compound; space group; case; theory; result
SnGe₄SiN₈; C2/m; under biaxial strain of +2.4% in the (010) plane, other dimensions fixed; DFT (PBE); "hole mass (harmonic mean over directions) 0.789 m_e; energy relative to the unstrained cell 17.62 meV/atom; mean in-plane stress, positive in tension 11.17 GPa"
TiSn₃S₇Se; P3m1; -4.5% uniaxial deformation along [112̄0]; DFT-LDA; calculated band gap 0.00 eV